crystal  space group  theory  remark  ΔE$_{f}$ [eV per atom]
ordered AgAl$_{0.5}$Ga$_{0.5}$Se$_{2}$  Pc  DFT (LDA)  doubtful: it includes the strain energy of another functional's geometry  -0.46
Cd$_{2}$SnSeS$_{3}$  P1  PET-OMAD-S (machine-learned potential)  -  -0.49
Bi$_{3}$SbS$_{8}$  Cm  r2SCAN+D3(BJ)  -  -0.40
Fe4CoPd2Ni  I4/mmm  DFT-HSE06  doubtful: it includes the strain energy of another functional's geometry  -0.19
Mg$_{2}$Au$_{3}$Cu  Cmmm  DFT-PBEsol  -  -0.43
ordered Cs$_{0.4}$Li$_{0.6}$I  C2/m  DFT (LDA)  doubtful: it includes the strain energy of another functional's geometry  -1.76
SnGe$_{2}$  Imma  vdW-DF3-opt2  doubtful: it includes the strain energy of another functional's geometry  0.05
Sc$_{2}$WBiO$_{8}$  Cmmm  r2SCAN+rVV10  -  -2.69